## Si dangling bond (backed by three O) with added Cl near the interface of SiO2 on Si0.75Ge0.25(001) strained to Si, 3.6 Å into the a-SiO₂ from interface 2
HSE06 hybrid DFT results
remark: one site in one model
total spin moment in charge state 0: 0.00 μB
nearest-neighbor distance of the Cl atom, to Si, charge state 0: 2.030 Å
atomic charge of Cl in the intrinsic atomic orbital basis, charge state 0: -0.31 e

## a Ge dangling bond (backed by two Ge and one Si) with N in place of the Ge near the interface of SiO2 on relaxed Si0.25Ge0.75(001), 0.5 Å into the Si0.25Ge0.75 from interface 2
HSE06 hybrid DFT results
remark: one site in one model
total spin moment in charge state -2: 0.00 μB
nearest-neighbor distance of the N atom, to Si, charge state -2: 1.642 Å
atomic charge of N in the intrinsic atomic orbital basis, charge state -2: -1.06 e

## single Cl atom on free-standing monolayer 1H-WSe₂ with two Se vacancies, one per face, as close together as possible, at the landing position
RPBE-D3(0) on r2SCAN+rVV10 geometries results
total spin magnetic moment: 1 μB

## interstitial O near the interface of SiO₂ on the polar faces of GaN, 3.0 Å into the GaN from interface 1, the Ga face, (0001), of GaN against SiO2, bonded to 4 Ga at charge +2, bonded to 3 Ga + 1 N at charge 0
HSE06 hybrid DFT results
remark: one site in one model; the defect moves or rebonds away from this site
total spin moment in charge state +2: 2 μB
nearest-neighbor distance of the O atom, to Ga, charge state +2: 1.967 Å
atomic charge of O in the intrinsic atomic orbital basis, charge state +2: -0.70 e
maximum Hirshfeld spin moment on a single atom (N), charge state +2: 0.77 μB